Computed values

Task: estimate the r²SCAN+rVV10 result for the ligand transfer F* + SiCl4 → Cl* + SiFCl3, which hands Cl to a top Al atom (originally bonded to 6 F; already with 1 Cl in place of as many F) on α-AlF3(01-12) at its sixfold site (1.92 nm² cell).
Answer: Cl-Al separation at the saddle point (bond formed in the reaction) 2.61 Å, Si-F separation at the saddle point (bond formed in the reaction) 1.69 Å, Si-Cl separation at the saddle point (bond broken in the reaction) 2.56 Å, F-Al separation at the saddle point (bond broken in the reaction) 1.91 Å and lower bound on ν‡, the imaginary frequency at the saddle point 159 cm⁻¹